Calculated properties

Calculations on face-centered cubic Pt (110) (12.6-Å-thick slab) with PBE yield an electronic density of states near the Fermi level (within about 0.2 eV) of 1.905 states/eV per atom. Calculations on a F(O) center (site 3 of 3) in orthorhombic CrO₃ (space group #40) (1 of 24 replaced) with rVV10 yield a ΔE_sub of -0.06 eV. With RPBE, we obtain for tetragonal HfTiN₂ (space group #123) (remark: doubtful: it includes the strain energy of another functional's geometry) a formation energy of -1.50 eV/atom. With WC, we obtain for CaZrS3 (space group R32) a mean atomic volume of 23.2 Å^3/atom. With PBE, we obtain for tetragonal Na₄SnS₄ (001) (space group #114) (6.9-Å-thick slab) an electron affinity χ of 3.43 eV. With HSE06, we obtain for orthorhombic CaTiO₃ (001) (5.3-Å-thick slab) an electron affinity χ of 2.42 eV. With MACE-MPA-0 (machine-learned potential), we obtain for tetragonal Sc₂AlN₃ (space group #139) a bulk modulus K of 205 GPa. Calculations on rhombohedral GeSb₂Te₄ (space group #160) with rVV10 yield a mean atomic volume of 32.8 Å^3/atom.